DFT results

α-cristobalite SiO2(101) surface with 4.9 single silanol groups per nm², band of the O-H stretch of hydrogen-bonded OH bonded to Si (one mode per cell) at the reacting site before the step O-HfCl3* + H2Se → O-HfCl2(SeH)* + HCl (earlier: HfCl4 binds at O-H and loses Cl as HCl), computational cell 1.6 nm² in area / HSE06-D3(BJ) / average bond length for the stretching mode: 0.966 Å